DFT results

Q: What does r2SCAN give for the HfO2/InIr interface (remark: a learned potential made the glass; this method failed a lab check: effective work function on HfO₂)?
A: The EWF is 3.996 eV.

Q: What does r2SCAN give for a NbNi3/Ge (110) Schottky junction?
A: The interfacial energy per unit area (γ_int) is 0.75 J/m^2.

Q: What does r2SCAN+rVV10 give for wurtz-stannite Cu2HgSiSe4 (010)/rhombohedral Bi2Te3 (0001)?
A: The interface separation energy is 0.25 J/m^2, the shortest film–substrate distance is 3.56 Å and the interface dipole potential step ΔV is 0.00 eV.

Q: What does r2SCAN+rVV10 give for orthorhombic Sb2S3 (100)/tetragonal Cu2HgGeS4 (001)?
A: The interface separation energy is 0.32 J/m^2, the shortest film–substrate distance is 2.28 Å and the interface dipole potential step ΔV is -0.47 eV.

Task: estimate the HSE06 + SOC result for an InSb/In0.875Ga0.125Sb heterostructure, strained to In0.875Ga0.125Sb (001).
Answer: band offset CBM(second layer) − CBM(first layer) -0.073 eV, band offset VBM(first layer) − VBM(second layer) 0.021 eV, calculated band gap of the first layer 0.103 eV and calculated band gap of the second layer 0.051 eV

Task: estimate the r2SCAN+rVV10 result for WC-type MoP (10-10)/tetragonal FeF2 (001).
Answer: shortest film–substrate distance 2.33 Å and interface dipole potential step ΔV 1.63 eV

Q: What does HSE06 give for S in place of Si at the interface of PtSi(110) on Si(111) (1.3×10¹⁴ per cm²) (remark: another sort of site lies lower; an idealized interface; the same calculation in r2SCAN failed its lab check)?
A: The n-type Schottky barrier ΦBn is 0.48 eV and the p-type Schottky barrier height is 0.67 eV.

Task: estimate the r2SCAN+rVV10 with HSE06 band edges result for rhombohedral CuRhO2 (01-12) contacted by hexagonal SrAg5 (10-10) (remark: this method failed a lab check: a barrier's change between two metals on one substrate).
Answer: electron injection barrier 1.28 eV and hole injection barrier 1.01 eV

Task: estimate the r2SCAN+rVV10 result for cubic GaAs (110)/cubic InP (110).
Answer: interface separation work (W_sep) 1.69 J/m^2, shortest cross-interface distance d_min 2.37 Å and interfacial dipole shift 0.07 eV

Q: What does r2SCAN give for the Al2O3/crystalline VW interface (remark: a learned potential made the glass; this method failed its lab check)?
A: The EWF is 4.268 eV.

Q: What does r2SCAN+rVV10 with HSE06 band edges give for Ni(111) on NaTaO3(001) (orthorhombic perovskite structure)?
A: The electron injection barrier is 0.39 eV.

Q: What does r2SCAN+rVV10 give for cubic La2O3 (110)/trigonal CaMg2As2 (0001)?
A: The interface separation energy is 1.14 J/m^2, the shortest film–substrate distance is 1.96 Å and the interface dipole potential step ΔV is -2.04 eV.

Q: What does r2SCAN+rVV10 give for perovskite YScO3 (100)/fluorite-type NiSi2 (110) (remark: this method missed its lab check)?
A: The out-of-plane static εr of the film is 20.3.

Task: estimate the r2SCAN+rVV10 with HSE06 band edges result for HfSeS/PtSSe bilayer.
Answer: band offset CBM(top layer) − CBM(bottom layer) -0.796 eV

Task: estimate the r2SCAN result for the Al2O3/CdGa interface (remark: a learned potential made the glass; this method failed a lab check: effective work function on HfO₂).
Answer: EWF 3.840 eV

Q: What does dielectric-dependent PBE0 give for the Zr0.8Hf0.2O2/ML MoTe2 interface (remark: a learned potential made the glass; this method failed its lab check)?
A: The calculated band gap of the dielectric is 5.524 eV.